Simulation summary

- SnSi2O6 (C2), at 4 GPa: GLLB-SC m_e* 0.57 m_0
- SiMoN2Br4 (Amm2): DFT (LDA) m_e* 1.07 m_0
- CaPbTi2O6 (Pmm2), at 2.5 GPa: DFT-PBE (remark: doubtful) m_e* 0.89 m_0
- ordered Hf0.75Zr0.25O2 (P-4m2), +2% biaxial strain in the (110) plane: DFT-PBE m_e* 1.08 m_0
- ordered Sn0.5Ge0.5S2 (I-4): DFT-PBEsol m_e* 0.33 m_0
- Ge2STe (Cm), -1% biaxial strain in the (001) plane: DFT-PBE (remark: doubtful) m_e* 0.20 m_0
- CdSn2O5 (Cmcm): revTPSS m_e* 0.17 m_0
- ordered Ge0.75Si0.25O2 (P2/m): DFT-PBEsol m_e* 0.28 m_0
- MgCdZnS3 (P3m1), +2.4% biaxial strain in the (0001) plane: DFT-PBEsol m_e* 0.16 m_0
- Ca2BiNbO6 (Pmm2): DFT-PBE (remark: doubtful) m_e* 2.31 m_0
- Sc2SeTe2, sheet: DFT-PBEsol m_e* 0.50 m_0
- BaSrTi2O6 (BST 50/50) (P4/mmm): DFT-PBEsol m_e* 0.56 m_0
- VMnP2S6 (C2): DFT-PBE (remark: doubtful) m_e* 1.27 m_0
- Zr3Si5C8 (P-4), +1.5% biaxial strain in the (100) plane: DFT-PBE m_e* 0.47 m_0
- SnGe3Si2N8 (Pm), +1.5% biaxial strain in the (001) plane: PBE+D3(BJ) m_e* 0.29 m_0
- ordered AlAs0.5Sb0.5 (P3m1), +1% uniaxial strain along [1-100]: DFT (LDA) m_e* 0.19 m_0